Computed values

Crystal	Space group	Case	Functional	Remark	Ionisation energy [eV]	measured
HfSeS	P3m1, No. 156	two-dimensional structure, 3 layers	LAK	doubtful	6.02	-
LaLuO3(010) slab	P21/m, No. 11	5.6 Å film	r²SCAN	-	3.89	-
InGaPAs(010) slab	Cm, No. 8	6.2 Å film	HSE06@PBE	-	5.47	-
low quartz (SiO2)	-	(0001) face, 9.1 Å film	HSE06@PBE	-	9.73	SiO2 (amorphous): ionisation energy = 9.4 eV
Pb3C2Ge	P3m1	(11-20) surface, 8.0 Å film	GGA-PBE	-	4.21	-
ordered In0.4Ga0.6P(100) slab	Imm2, No. 44	4.0 Å film	PBE0@PBE	-	6.35	-
ordered In0.5Ga0.5S	-	two-dimensional structure	GGA-PBEsol	doubtful	6.40	-
In3NAsSb	P3m1	(11-20) surface, 8.3 Å film	GGA-PBEsol	-	4.77	-